{"formula": "VAgBeO4", "sg": "I-4, tetragonal", "xc": "r2SCAN+D3(BJ)", "cell volume per atom [Å^3/atom]": 12.7}